tetragonal BiOCl [P4/nmm] by GW (G0W0@PBE) => calculated E_g^dir 3.756 eV [measured: smallest direct gap = 3.5 eV (298 K, optical absorption)]
high-temperature clinoenstatite (MgSiO₃) [C2/c, #15], -0.75% (001) biaxial strain by rigid-ion Morse (force field) => strain energy 0.605 meV atom⁻¹, mean in-plane normal stress in the tension-positive convention -1.196 GPa
TiVC2 [R-3m] by PBEsol => DOS within ~0.2 eV of E_F 0.407 states/eV per atom, Fermi-surface average of v_F 4.127 10⁵ m/s
In [C2/m, #12] by r²SCAN+D3(BJ) => DOS within ~0.4 eV of E_F 0.446 states/eV per atom